{"formula": "hydrogenated amorphous silicon carbonitride (SiCN:H) with 39% H (modelled as Si36N22C28H54)", "case": "reaction Si-H + H2O → Si-OH + H2 of one molecule with one Si-H bond, at one 1.5 Å bond picked as typical, with the attacked Si bonded to 1 H, 1 N and 2 C, and the leaving H to 1 Si, at the transition state", "xc": "r2SCAN+rVV10", "remark": "the glass is a bond-switching model", "Bader charge of the attacked Si [e]": 2.84, "Bader charge of the leaving H [e]": -0.46, "Bader charge of the molecule's O [e]": -1.34, "Bader charge of the transferred H [e]": 0.37}